Computed values

Crystal; Symmetry; System; Functional; Calculated band gap [eV]
Na3Sr2CaSb2Bi; Amm2; -; r2SCAN; 1.2
(010)-oriented In₃GaN₂As₂ surface; Cm, monoclinic; 9.6 Å film; HSE06; 1.1